Simulation summary

We ran r2SCAN meta-GGA on Tm2O2Se [P-3m1] and found that its ΔE(VB1–VB2) is 0.00 eV.
We ran r2SCAN meta-GGA on PdSrO$_3$ [P6$_3$mc] and found that its ΔE(VB1–VB2) is 0.17 eV.
When ThRb$_2$I$_4$Br$_2$ [C2/m] is calculated with r2SCAN+rVV10, the ΔE(VB1–VB2) is 0.12 eV.
We ran r2SCAN meta-GGA on TbTaO4 [C2/c] and found that its ΔE(VB1–VB2) is 0.19 eV.